DFT results

Calculations on MnPt4Fe2Co3 (P2/m) with N12 (remark: doubtful: it includes the strain energy of another functional's geometry) yield an energy of mixing from MnPt4Co5 and MnPt4Fe5 in the P4/m structure of 2.713 meV/atom.